crystal & symmetry & theory & calculated bandgap energy [eV] & experiment \\
\hline
Cs2SiAsP & C2/m & DD-r2SCANH with spin-orbit coupling & 2.42 & - \\
O2 Te1 & P2$_1$/c, monoclinic & DFT-HSE06 & 3.34 & O2 Te1 (amorphous): optical gap = 3.79 eV (bulk glass) \\